{"compound": "monoclinic CsF4", "space_group": "P21/c", "method": "r2SCAN shifted to the HSE06 gap", "index of refraction at 589 nm for light polarized 32° from the c-axis": 1.37, "refractive index for 589 nm light polarised parallel to the b-axis": 1.70, "principal refractive index at 589 nm (10° from a)": 2.19}
{"compound": "orthorhombic Sc2Sn", "space_group": "Cmcm", "method": "r²SCAN", "Sc–Sn nearest-neighbor distance [angstrom]": 3.03}